DFT results

[PBEsol] NH2/NH-terminated β-Si3N4(0001) (6.0 NH2 nm⁻², 6.0 NH nm⁻²), band of the antisymmetric Si-N stretch of NH bonded to two Si (one mode per cell) at the reacting site after the step N-H* + SiPh(OMe)3 → N-SiPh(OMe)2* + MeOH, computational cell 1.5 nm² in area (remark: not checked against measurements; the product may have lower forms): out-of-plane IR intensity per cell = 97 km/mol
[HSE06 (partly with r2SCAN force constants) + T-matrix and Boltzmann transport] monoclinic ZrO2, substitutional germanium impurity at the zirconium site, with 1 × 10²⁰ cm⁻³ of charge-neutral defects (remark: the same calculation in r2SCAN missed its lab check; the host's anharmonic force constants fit less well than usual): ⟨τph-def⁻¹⟩ at 1.5 THz = 1.5 ns⁻¹, ⟨τph-def⁻¹⟩ at 2 THz = 6.3 ns⁻¹, ⟨τph-def⁻¹⟩ at 3 THz = 84 ns⁻¹, ⟨τph-def⁻¹⟩ at 4 THz = 86 ns⁻¹, ⟨τph-def⁻¹⟩ at 6 THz = 80 ns⁻¹, ⟨τph-def⁻¹⟩ at 8 THz = 120 ns⁻¹
[r2SCAN+rVV10] α-cristobalite SiO2(101) with 4.9 single silanols per nm², etch step (*NH)SiF2(CH3) + HF(g) + NH3(g) → *NH2 + NH3(g) + SiF3(CH3)(g) (HF breaking the last Si-N back bond, with NH3 as the proton's relay), 1.63 nm² cell (remark: not checked against measurements; a proton is already shared or passed in the adsorbed state): total binding energy of the two coadsorbed reactants relative to the free molecules and surface (negative if bound) = -1.75 eV
[r2SCAN] amorphous Ga-Zn oxide (Ga:Zn = 2:1), O atom (bonded to 2 Ga and 1 Zn; to 3 Ga without the defect; 3.07 Å from the defect) at interstitial H (charge +1; as a hydroxyl; nearest metals Ga at 2.2 Å, Ga at 2.4 Å, Ga at 2.6 Å, Ga at 3.1 Å and Zn at 3.3 Å) (remark: such values missed their lab check; a learned potential made the glass): nuclear quadrupole coupling constant C_Q of ¹⁷O = -4.74 MHz, EFG tensor asymmetry = 0.85
[HSE06 on r2SCAN geometries] non-crystalline In–Ga–Zn oxide with [In]:[Ga]:[Zn] = 4:1:1, In atom (bonded to 5 O at 2.04 to 2.43 Å), pristine, quenched model 6 (remark: such values missed their lab check, which had only other elements; a learned potential made the glass): C_Q(¹¹⁵In) = -316 MHz
[HSE06 on r2SCAN geometries] non-crystalline In–Ga–Zn oxide with [In]:[Ga]:[Zn] = 3:1:1, Zn atom (neighbours O at 1.93, 1.96 and 2.03 Å; H at 1.75 Å; nearest metal Ga at 2.89 Å; 1.75 Å from the defect) at an O vacancy with one H 2.2 Å away (charge 0; as H on metal; the missing O was bonded to 2 In and 1 Ga; the metals nearest to the vacant site are In at 1.7 Å, Ga at 1.9 Å, In at 2.9 Å, Zn at 3.2 Å and In at 3.4 Å) (remark: not checked against measurements; a learned potential made the glass; it may ionize in a larger cell; the isotropic part lacks core polarization; this form is never the stable one in HSE06): ⁶⁷Zn Fermi contact coupling constant = 53.5 MHz, ⁶⁷Zn hyperfine principal value (smallest in magnitude) = 49.0 MHz, ⁶⁷Zn HFC tensor principal value of intermediate magnitude = 49.4 MHz, largest-magnitude ⁶⁷Zn A-tensor principal component = 62.0 MHz
[r2SCAN+rVV10] initially bare Rh(100), after adsorbing 7.0 H per nm², 1.15 nm² cell (remark: its electronic state is in doubt): no. of broken back bonds (whole cell) = 0
[HISS] interstitial oxygen near the interface between amorphous Al2O3 and the underlying amorphous InGa3Zn2O8, 0.2 Å from interface 1 in a-InGa3Zn2O8, bonded to 1 O for q = +2 and to 2 Ga + 2 Zn for q = -2, EF at the VBM of a-InGa3Zn2O8, relative to O2 molecules (remark: one site in one model; includes a wider rearrangement of the stack; not checked against measurements): defect formation energy E_f for q = +2 = -2.74 eV, defect formation energy E_f for q = +1 = -1.09 eV